Mn2Pd4GaSb (P4/mmm) by r2SCAN -> incompressibility 135 GPa
TaPt (Pmma) by PBEsol -> V/N 16 Å³/atom
(1 2 1)-oriented Sr2MnSbO6 surface (I4/m) by r2SCAN (remark: may be polar) -> surface energy per unit area 1.3 J/m²
Fe8Co2Ge (C2/m) by r2SCAN -> G 76 GPa, modulus of elasticity 198 GPa
TiTaMo (C2/m) by the bands' velocities (r2SCAN, with PBEsol's spin-orbit correction) -> intraband plasma energy at the r2SCAN level 3.88 eV
Sc2O (I41/amd) by r2SCAN -> V/N 16 Å³/atom
Sc5Pd4Si6 (Immm) by r2SCAN -> λep⟨(ħω)²⟩ in r²SCAN, including any correction for spin–orbit coupling 161 meV², r2SCAN logarithmically averaged phonon energy ħω_log, with the spin-orbit coupling correction if any 23.0 meV
V5GaC2 (Immm) by r2SCAN -> formation energy -0.5 eV/atom